| Compound | Symmetry | Case | Functional | Result |
|---|---|---|---|---|
| alpha-Al2O3 | #167 | Ga dopant on an Al site neighboring a Mg dopant on an Al site, charge +2, spin 3/2, about C1 symmetry, nucleus: O with 3 Al at 1.90 to 1.99 Å, 2.69 Å from the atom with the most spin, the higher in isotropic coupling's size of 2 such | PBEsol on HSE06 geometries | ¹⁷O Fermi contact term -9.57 MHz; uniaxial hyperfine constant b of the oxygen-17 nucleus (A∥ = a + 2b) -29.2 MHz; ¹⁷O quadrupole coupling constant -7.97 MHz; N↑ − N↓ in the atom's Voronoi cell 0.620 electrons |
| monoclinic ZrO2 | #14 | Os dopant on a Zr site, charge -1, spin 1/2, about C1 symmetry, nucleus: O with 3 Zr at 2.14 to 2.29 Å and 1 Os at 2.21 Å, 2.21 Å from the atom with the most spin | HSE06 | ¹⁷O Fermi contact term -3.76 MHz; uniaxial hyperfine constant b of the oxygen-17 nucleus (A∥ = a + 2b) -2.26 MHz; ¹⁷O quadrupole coupling constant -2.50 MHz; EFG asymmetry parameter η 0.36; N↑ − N↓ in the atom's Voronoi cell 0.015 electrons; p-orbital spin population in the atom's PAW sphere 0.003 electrons |
| monoclinic HfO2 | P21/c | Si on Hf's site next to Zr on Hf's site, charge -1, spin 1/2, about C1 symmetry, nucleus: O with 3 Hf at 2.07 to 2.13 Å, 2.75 Å from the atom with the most spin | PBEsol on HSE06 geometries | ¹⁷O Fermi contact term -43.1 MHz; uniaxial hyperfine constant b of the oxygen-17 nucleus (A∥ = a + 2b) -4.63 MHz; ¹⁷O quadrupole coupling constant 0.70 MHz; N↑ − N↓ in the atom's Voronoi cell 0.053 electrons |